Calculated properties

| Formula | Functional | Minimum adsorbate–surface Si–Hf distance [Å] | Minimum adsorbate–surface H–Hf distance [Å] | Maximum Si–H bond distance in the adsorbate [Å] |
|---|---|---|---|---|
| SiH4* on Si-terminated HfSi(210) (cell axes b < c < a) | rev-vdW-DF2 | 2.82 | 1.98 | 1.66 |